Computed values

* amorphous In-Zn oxide (In:Zn = 1:1), H atom (neighbours In at 1.83 Å (which has 4 O), In at 2.13 Å (5 O); nearest O at 2.83 and 2.86 Å) at an O vacancy holding one H (charge 0; as H on metal; the missing O was bonded to 3 In; nearest metals In at 2.0 Å, In at 2.3 Å, Zn at 2.8 Å, In at 2.8 Å and Zn at 3.2 Å): LAK on r2SCAN geometries (remark: not checked against measurements; a learned potential made the glass; it may ionize in a larger cell; this form is never the stable one in HSE06) ¹H isotropic hyperfine coupling constant 32.4 MHz, principal value of A(¹H) with the smallest magnitude 30.7 MHz, second-strongest principal hyperfine coupling to the hydrogen-1 nucleus 31.2 MHz, largest-magnitude principal value of the ¹H hyperfine tensor 35.1 MHz